A neutral Ta vacancy in TiTa$_2$Nb$_6$ in C2/m, monoclinic (36-site supercell, all Δμ = 0 relative to the elemental phases) was studied in DFT-r2SCAN, where its formation energy equals 2.9 eV.
Within HSE06+D3(BJ), a neutral S-on-Pt antisite (next to 6 S) in HfPt$_2$S$_3$Se$_3$ in P3m1, trigonal (36-site supercell, all Δμ = 0 relative to the elemental phases) (remark: doubtful: it includes the strain energy of another functional's geometry) is found to have a formation energy of 3.3 eV.
A neutral K-on-Na antisite in KNaLi$_2$S$_2$ in P4mm, tetragonal (24-site supercell, all Δμ = 0 relative to the elemental phases) was studied in AM05 (remark: doubtful: it includes the strain energy of another functional's geometry), where its formation energy equals -0.2 eV.
A neutral O vacancy (3-fold site) in LuAlO$_3$ in Imma, orthorhombic (40-site supercell, all Δμ = 0 relative to the elemental phases) was studied in DFT-r2SCAN, where its formation energy equals 7.1 eV.
Within DFT-HSE06, a neutral Ge-on-Rh antisite (11-fold site) in ZrRh$_3$Ge$_2$ in P6$_3$/mmc, hexagonal (36-site supercell, all Δμ = 0 relative to the elemental phases) (remark: doubtful: it includes the strain energy of another functional's geometry) is found to have a formation energy of 2.8 eV.
A neutral S-on-C antisite (next to 3 Hf and 3 Zr) in Hf$_3$ZrC$_2$S$_2$ in P3m1, trigonal (32-site supercell, all Δμ = 0 relative to the elemental phases) was studied in MACE-MPA-0 (machine-learned potential), where its formation energy equals 0.3 eV.
Within DFT-PBEsol, a neutral B vacancy (next to 3 N) in B5N4P in Imm2 (70-atom cell, from the pure elements) (remark: doubtful: the cell isn't fully relaxed) is found to have a formation energy of 3.1 eV.
A neutral Sn vacancy in SnGe$_5$Se$_5$Te in P3m1, trigonal (48-site supercell, all Δμ = 0 relative to the elemental phases) was studied in AM05 (remark: doubtful: it includes the strain energy of another functional's geometry), where its formation energy equals 0.5 eV.
A neutral S vacancy (4-fold site) in MnBiS2Br in C2/m (30-atom cell, from the pure elements) was studied in PET-OMat-S (machine-learned potential) (remark: not the ground state), where its formation energy equals 1.9 eV.
A neutral Mo vacancy (site 4 of 4) in Mo$_4$SSe$_6$Te in Pm, monoclinic (24-site supercell, all Δμ = 0 relative to the elemental phases) was studied in r2SCAN+D3(BJ) (remark: doubtful: the cell, or its vacuum, may be too small for this result), where its formation energy equals 5.3 eV.
Within HSE06+D3(BJ), a neutral Ga vacancy (site 3 of 3) in In$_3$Ga$_3$SeTe$_5$ in Cm, monoclinic (36-site supercell, all Δμ = 0 relative to the elemental phases) (remark: doubtful: it includes the strain energy of another functional's geometry) is found to have a formation energy of 2.7 eV.
Within DFT (LDA), a neutral Pd vacancy in Ba4PtPdBr2 in P2/m (32-atom cell, from the pure elements) (remark: doubtful: it includes the strain energy of another functional's geometry) is found to have a formation energy of 1.3 eV.